Simulation summary

At the r²SCAN+rVV10 level, CsFeS2 in Immm ([010] axis strained uniaxially by +1.5%) shows a largest spin moment on one atom of 3.271 μB. At the optB86b-vdW+U level, spinel manganese gallium oxide shows a largest spin moment on one atom of 4.567 μB. Experiment gives it an ordered moment of 3.6 μB (cubic, for Mn, 4.2 K). At the HSE06 level, V2HfMoSe8 in Cmmm shows a largest spin moment on one atom of 1.825 μB. At the GGA-PBE level, Pb2TiTaO6 in P4/mmm ([100] axis strained uniaxially by +1%) (remark: doubtful) shows a largest spin moment on one atom of 0.145 μB.